Simulation summary

Within DFT (LDA), a neutral Al-on-Ir antisite in Hf2IrAl3 (P63/mmc) (36-atom cell) is found to have a density of states within about 0.4 eV of the Fermi level of 0.755 states/eV per atom.